First-principles data

compound, symmetry, method, result
CaGaSb, Cmcm, r2SCAN+rVV10, interband part of Im ε(ω) at a photon energy of 0.5 eV 5.4; interband part of Im ε(ω) at a photon energy of 0.75 eV 3.4; interband part of Im ε(ω) at a photon energy of 1 eV 3.5; interband part of Im ε(ω) at a photon energy of 1.25 eV 3.9; interband part of Im ε(ω) at a photon energy of 1.5 eV 4.5; interband part of Im ε(ω) at a photon energy of 2 eV 7.8
Ti3Ru4Ge, Pmmm, r²SCAN, ρ × λ (worst axis) 61.0 ×10⁻¹⁶ Ω m²
Y₄Sb₂AsS, P2/m, r2SCAN+rVV10, real permittivity ε′ at 633 nm 7.9; imaginary permittivity ε″ at 633 nm 8.4
Mg3TcN4, Pmn21, r²SCAN, net spin moment 0.12 μ_B/atom